When the (11$\bar{2}$0) surface of hexagonal zirconium zinc indium carbide (Zr$_4$ZnInC$_2$) in P$\bar{6}$m2 (d$_{slab}$ = 8.3 Å) is calculated with PBEsol, the surface energy γ is 1.94 J m-2.